Simulation summary

BEEF-vdW gives K2AgVS4 (Fddd, no. 70) a formation energy of -1.00 eV per atom. r²SCAN predicts that KBOC (R3m, no. 160) has a formation energy of -2.55 eV per atom. PBE+D3 predicts that CsGeB3O7 (Pna21, no. 33) has a formation energy of -2.26 eV per atom. r²SCAN gives Ba2Cu3O4Cl2 (I4/mmm) a formation energy of -1.78 eV per atom. B3LYP predicts that barium nickel tantalate (P-3m1, no. 164) has a formation energy of -3.06 eV per atom. B3LYP gives zinc manganite (I41/amd, no. 141) a formation energy of -2.00 eV per atom. As measured, ZnMn2O4 (I41/amd) has a formation enthalpy of -1337 kJ/mol, or -1.9796 eV/atom (hetaerolite, 298.15 K). SCAN gives skutterudite PrRu4P12 a formation energy of -0.74 eV per atom. B3LYP gives zinc-blende beryllium selenide (F-43m, no. 216) a formation energy of -1.01 eV per atom. r²SCAN0 predicts that cubic rubidium calcium fluoride has a formation energy of -3.78 eV per atom. r²SCAN gives ThSi2-type barium digermanide a formation energy of -0.58 eV per atom. PBE gives Ba2ZnWO6 (Fm-3m) a formation energy of -2.44 eV per atom. vdW-DF-cx predicts that RbTbSe2 (R-3m, no. 166) has a formation energy of -1.78 eV per atom.